Calculated properties

crystal & space group & case & theory & remark & result \\
\hline
Ca2Ir2Al3 & No. 12 & neutral antisite iridium on the aluminum sublattice (IrAl) (next to 3 Al and 3 Ir), 28-atom simulation cell & r2SCAN & - & average outward displacement of the defect's nearest neighbors 0.027 angstrom; largest host-atom relaxation distance 0.138 angstrom \\
Mo3VTe8 & No. 187 & neutral antisite vanadium on the tellurium sublattice (site 1 of 4), pure-element reservoirs, 36-atom supercell & MACE-MPA-0 (machine-learned potential) & doubtful: it includes the strain energy of another functional's geometry & formation energy E_f 2.44 eV \\